Computed values

CaBeO2 (I-42d) by G0W0 with the Bethe-Salpeter equation (from r2SCAN) → calculated G0W0+BSE optical gap 7.17 eV, G0W0-BSE energy of the first direct exciton 7.17 eV, lowest singlet exciton binding energy based on G0W0 quasiparticle energies 0.545 eV
RbCaF3 (rubidium calcium trifluoride) (Pm-3m, no. 221) by G0W0 with the Bethe-Salpeter equation (from r2SCAN) (remark: estimated for the indirect exciton, with the direct one at 9.84 eV) → calculated G0W0+BSE optical gap 9.70 eV [experiment: band gap 10.9 eV]